Calculations on the Hf(HBr)(NH2)Br2 adsorbate on the Hf/N-terminated HfN(100) facet with rev-vdW-DF2 (remark: a structure isn't fully relaxed; a bond is so stretched that an adsorbate may be little more than its pieces; some starts fell apart, so it may be short-lived) yield a shortest Hf–N bond length between adsorbate and surface of 2.14 angstrom, a nearest-neighbour distance from adsorbate Hf to surface Hf of 3.12 angstrom, a shortest Br–Hf bond length between adsorbate and surface of 2.78 angstrom, a shortest N–Hf bond length between adsorbate and surface of 2.25 angstrom, a longest Hf–Br bond in the adsorbed species of 2.65 angstrom and a d(Hf–N) in the adsorbate of 2.23 angstrom.